Calculated properties

r2SCAN with the gap of HSE06, with independent particles predicts that orthorhombic MgTi10WO24 (Immm) (gap: HSE06, wavelength: 223, period: 90, width: 27, height: 135) has a film's refractive index n at 223 nm of 2.68 and a film's extinction coefficient k at 223 nm of 1.66.
r2SCAN gives monoclinic Be3Ge2O7 (P2_1) a formation energy of -2.31 eV per atom.
r2SCAN+U gives tetragonal TlFeOF2 (P4/mmm) a largest atomic moment of 3.84 μB, a magnetisation of 0.00 T and a lead of parallel spins over the best other order of -182 meV per magnetic atom.
r2SCAN+U gives rhombohedral Li2HfMoO6 (R3) a formation energy of -2.65 eV per atom.
r2SCAN predicts that the (111) surface of tetragonal MoTc4Si3 (I4/mcm) has a surface energy of 2.40 J/m².
r2SCAN predicts that AlAsO4 (P-1) has a net magnetic moment of 0.00 μB per atom.
r2SCAN, from the optical spectrum gives monoclinic Pd5Te2 (C2/m) a plasma energy of the free electrons of 4.10 eV.
r2SCAN with independent particles and HSE06's gap, at 589 nm predicts that monoclinic ZrTi3O8 (P2/c) (gap: HSE06, wavelength: 589, thickness: 500) has a refractive index at 589 nm, if that lies below the direct gap of 2.39 and a birefringence at 589 nm, if that lies below the direct gap of 0.180.
r2SCAN gives the (001) surface of monoclinic FePtSb5As (C2/m) (NM calculation) a surface energy of 0.89 J/m².
r2SCAN, of the electrons alone, at long wavelengths predicts that Si3C4 (Pna21) has a birefringence of 0.863 and a refractive index of 3.095.
phonons alone in r2SCAN, at 300 K gives C54 TiSi2 (spin-orbit: if heavy) a phonon-limited resistivity at 300 K of 11.13 μΩ cm and a mean free path of electrons at 300 K in r2SCAN, with any correction for spin-orbit coupling of 12.2 nm. As measured, it has a resistivity of 16.7 μΩ cm.
r2SCAN+rVV10 gives the (112) surface of orthorhombic PbSn3O8 (C222) a surface energy of 1.29 J/m².
G0W0 from r2SCAN, with spin-orbit coupling where it matters, averaged at 300 K, over all directions predicts that wurtzite BP (P63mc) has a mean hole mass by G0W0 of 0.46 mₑ.
HSE06 gives tetragonal SiTe2 (I-42d) a theoretical least direct gap of 2.24 eV, a theoretical band gap with spin-orbit coupling of 1.61 eV, a density of 4.53 g/cm³ and an energy above competing phases of 15 meV/atom. As measured, SiTe2 (phase not stated) has a density of 4.39 g/cm³.
r2SCAN predicts that hexagonal Mn3NiSb4 (P6_3/mmc) has a density of 7.32 g/cm³, a cohesive energy of 3.25 eV/atom and a states at Fermi level of 0.573 per eV per atom.
r2SCAN predicts that Hf2Nb2C3 (C2/m) has a net magnetic moment of 0.00 μB per atom.
r2SCAN predicts that the (001) surface of orthorhombic YbBe8As2P4 (Immm) (remark: may be polar) has a surface energy of 1.65 J/m².
r2SCAN predicts that hexagonal ZrBeSi (P6_3/mmc) (spin-orbit: if heavy) has a phonon-limited resistivity at 300 K along the best direction in r2SCAN, with any correction for spin-orbit coupling of 13.72 μΩ cm, a ratio of the highest to the lowest resistivity by direction in r2SCAN, with any correction for spin-orbit coupling of 1.09, a phonon-limited resistivity at 77 K by Ziman's formula of 1.23 μΩ cm, a rise of the phonon-limited resistivity with temperature at 300 K in r2SCAN, with any correction for spin-orbit coupling of 0.436 % per K, a Drude lifetime of the electrons at 300 K in r2SCAN, with any correction for spin-orbit coupling of 49.5 fs and a plasma energy in r2SCAN, with any correction for spin-orbit coupling of 2.61 eV.
PBEsol predicts that RhPdAl2 (Fm-3m) has a density of 8.02 g/cm³ and a states at Fermi level of 0.55 per eV per atom.
r2SCAN predicts that trigonal Al5BO5 (P3) has a bulk modulus of 127 GPa.
r2SCAN gives trigonal K8LiTe (P-3m1) a shear modulus of 2 GPa and a Young's modulus of 6 GPa.
r2SCAN predicts that monoclinic Na7BiMg2HgTeO12 (C2) has a net magnetic moment of 0.00 μB per atom.
r2SCAN gives the (221) surface of A15 Ta3Ge (Pm-3n) a work function of 3.93 eV.
the Boltzmann equation for a metal (r2SCAN, scaled by Ziman's formula, with PBEsol's spin-orbit correction) predicts that tetragonal HfZrN2 (P4/mmm) (spin-orbit: if heavy) has a phonon-limited resistivity at 77 K by Ziman's formula in r2SCAN, with any correction for spin-orbit coupling of 1.79 μΩ cm.